DFT results

transition-state theory on r2SCAN+rVV10 (no better than guessing on published processes) gives the initial uptake of MoOCl4 after the inhibitor acetylacetone (enol) (100 Pa; a full layer wherever it stays) on uncovered TiN(100) compared with amorphous SiO$_{2}$ having an OH density of 4.1 nm⁻² (10 Pa precursor partial pressure) (remark: this method missed its lab check on sticking probabilities; first steps on ideal surfaces, not a film's selectivity; one patch of a glass that a learned potential made; the slab has a lower form; this approach missed its lab check on selectivity; uptake on TiN(100) may be too high) a decades of uptake selectivity, TiN(100) over SiO$_{2}$, at 250 °C of 1.2 and a decades of uptake selectivity, TiN(100) over SiO$_{2}$, at 400 °C of 1.8.